Computed values

Q: What does r2SCAN+rVV10 give for TiWB3 (#63) (partner: Cu(001), face: (1 1 0))?
A: The r2SCAN+rVV10 work of adhesion Wad with Cu(001) is 4.26 J m⁻² and the wetting ratio Wad/2γ with Cu(001) (r²SCAN+rVV10) is 1.04.

Q: What does r2SCAN+rVV10 give for Ga2Ti2O7 (I4/m) (partner: Cu(001), face: (1 1 0))?
A: The r2SCAN+rVV10 work of adhesion Wad with Cu(001) is 0.91 J m⁻² and the wetting ratio Wad/2γ with Cu(001) (r²SCAN+rVV10) is 0.22.

Q: What does r2SCAN+rVV10 give for HfNF (#166) (partner: Cu(001))?
A: The r2SCAN+rVV10 work of adhesion Wad with Cu(001) is 0.51 J m⁻².

Task: estimate the r2SCAN+rVV10 result for TaIr6Ga (#225) (partner: Cu(001), face: (1 0 0)).
Answer: r2SCAN+rVV10 work of adhesion Wad with Cu(001) 4.67 J m⁻²

Task: estimate the r2SCAN+rVV10 result for V2B3 (Cmcm) (partner: Cu(001)).
Answer: r2SCAN+rVV10 work of adhesion Wad with Cu(001) 3.30 J m⁻², wetting ratio Wad/2γ with Cu(001) (r²SCAN+rVV10) 0.81 and interfacial energy γ with the copper (001) surface calculated using r2SCAN+rVV10 2.37 J m⁻²

Task: estimate the r2SCAN+rVV10 result for ErIrB4 (#55) (partner: Cu(001)).
Answer: r2SCAN+rVV10 work of adhesion Wad with Cu(001) 3.23 J m⁻², wetting ratio Wad/2γ with Cu(001) (r²SCAN+rVV10) 0.79 and interfacial energy γ with the copper (001) surface calculated using r2SCAN+rVV10 1.92 J m⁻²

Task: estimate the r2SCAN+rVV10 result for Sc5Ti6B10C6 (#164) (partner: Cu(001)).
Answer: r2SCAN+rVV10 work of adhesion Wad with Cu(001) 4.70 J m⁻²

Task: estimate the r2SCAN+rVV10 result for Ga4Ti7O20 (#12) (partner: Cu(001), face: (0 0 1)).
Answer: r2SCAN+rVV10 work of adhesion Wad with Cu(001) 0.65 J m⁻² and wetting ratio Wad/2γ with Cu(001) (r²SCAN+rVV10) 0.16